Computed values

CdZrN₂ (I4₁/amd) / BEEF-vdW / elastic Debye temperature 459.4 K
CuSbSe (Pmn2₁) / MACE-MPA-0 (machine-learned potential) / lowest optical phonon at the zone centre (negative if imaginary) 48.85 cm⁻¹